Formula, Symmetry, System, Functional, Shortest N-C interatomic distance [angstrom], Distance from N to the nearest ideal C lattice site [angstrom], N jump distance [angstrom]
TiC, Fm-3m, "N migration by the interstitial mechanism, at rest N takes a site of C and pushes that atom out, at the highest saddle for diffusion in three dimensions, N next to 1 C", r2SCAN, 1.37, 1.47, 1.53